We ran DFT-r2SCAN on CaMn2Si2 (space group I4/mmm, no. 139) and found that its energy gain of noncollinear order over the lowest collinear state is 0.0 meV per magnetic atom, its noncollinear stabilization energy with the crystal structure held fixed is 0.0 meV per magnetic atom, its stabilisation energy of non-coplanar magnetic order with respect to the lowest-energy planar or collinear order is 0.0 meV per magnetic atom, its energy lowering from the trial's own spin structure to the most stable one found, whether collinear or non-collinear is 0.0 meV per magnetic atom, its net magnetic moment per magnetic atom with unconstrained spin directions is 0.00 μ_B and its magnetisation with non-collinear order allowed is 0.00 T.
We ran r2SCAN+U on Fe3CrO6 (space group Ia-3, no. 206) and found that its energy gain of noncollinear order over the lowest collinear state is 4.9 meV per magnetic atom, its noncollinear stabilization energy with the crystal structure held fixed is 6.8 meV per magnetic atom, its stabilisation energy of non-coplanar magnetic order with respect to the lowest-energy planar or collinear order is 1.5 meV per magnetic atom, its energy lowering from the trial's own spin structure to the most stable one found, whether collinear or non-collinear is 4.9 meV per magnetic atom, its relative spin angle θ for the closest neighbors that are not collinear is 144 deg and its net magnetic moment per magnetic atom with unconstrained spin directions is 0.00 μ_B.
We ran r2SCAN+U on Ba3Fe4O9 (space group Im-3) and found that its energy gain of noncollinear order over the lowest collinear state is 7.7 meV per magnetic atom, its noncollinear stabilization energy with the crystal structure held fixed is 8.1 meV per magnetic atom, its stabilisation energy of non-coplanar magnetic order with respect to the lowest-energy planar or collinear order is 2.7 meV per magnetic atom, its energy lowering from the trial's own spin structure to the most stable one found, whether collinear or non-collinear is 7.7 meV per magnetic atom, its relative spin angle θ for the closest neighbors that are not collinear is 125 deg and its net magnetic moment per magnetic atom with unconstrained spin directions is 0.00 μ_B.